First-principles data

| formula | symmetry | case | theory | remark | ω<sub>max</sub>(Γ) [1/cm] |
|---|---|---|---|---|---|
| MoCr<sub>2</sub>Nb<sub>2</sub>Ta | No. 65 | +1.2% (010) biaxial strain | DFT-r2SCAN | without LO-TO splitting | 253 |
| PbAg<sub>3</sub>Ba | No. 107 | - | DFT-PBEsol | without LO-TO splitting | 149 |
| platinum monoboride (PtB) | No. 63 | - | DFT-PBEsol | without LO-TO splitting | 707 |
| copper cyanide (CuCN) | No. 183 | - | optB88-vdW | doubtful: it relaxed to a cell whose proportions differ from the given one's by over 8%; without LO-TO splitting | 2193 |